4H-SiC (P63mc), Mo on C's site, 4H polytype, hexagonal (h) C site, neutral, Mo relaxed off the site, like an interstitial beside a vacancy, 1e20 defects/cm³, averaged over directions by r2SCAN + T-matrix and Boltzmann transport (remark: this method missed its lab check) => relative decrease in lattice thermal conductivity κL at 300 K 68 %, increase in inverse thermal conductivity at 300 K 5.0 m K/kW
AlN, substitutional O impurity at the N site (O(N)), q = -1, O relaxed off-site, no electron–phonon scattering, defect density 1e20 cm⁻³, isotropic average by PBEsol (partly with r2SCAN force constants) + T-matrix and Boltzmann transport (remark: the same calculation in r2SCAN missed its lab check on dopants that give free carriers; the defect's scattering is probably a little low) => relative decrease in lattice thermal conductivity κL at 300 K 64 %, increase in inverse thermal conductivity at 300 K 5.7 m K/kW
zinc-blende BN, substitutional P impurity at the B site (P(B)), charge state +1, 1 unpaired electron, free-carrier scattering neglected, defect concentration 1 × 10²⁰ cm⁻³ by HSE06 (partly with r2SCAN force constants) + T-matrix and Boltzmann transport (remark: the same calculation in r2SCAN missed its lab check on dopants that give free carriers; the defect's scattering is probably a little low; leaves out scattering by the defect's spin or reorientation) => relative decrease in lattice thermal conductivity κL at 300 K 45 %, increase in inverse thermal conductivity at 300 K 0.90 m K/kW
ZnInGaO4 (R3m), substitutional Cr impurity at the Ga site (Cr(Ga)), ordered cell, q = +1, 2 unpaired spins, no phonon-electron scattering, n_def = 1e20 cm⁻³, isotropic average by r2SCAN + T-matrix and Boltzmann transport (remark: this method missed its lab check on dopants that give free carriers; the defect's scattering is probably a little low; leaves out scattering by the defect's spin or reorientation; the real, disordered material conducts heat much less well; probably a little high, from the phonon mesh) => relative decrease in lattice thermal conductivity κL at 300 K 3.6 %, increase in inverse thermal conductivity at 300 K 1.5 m K/kW
diamond cubic Si (Fd-3m), interstitial K, charge +1, no free-carrier scattering, 1e20 defects/cm³ by r2SCAN + T-matrix and Boltzmann transport (remark: this method missed its lab check on dopants that give free carriers) => relative decrease in lattice thermal conductivity κL at 300 K 47 %, increase in inverse thermal conductivity at 300 K 5.3 m K/kW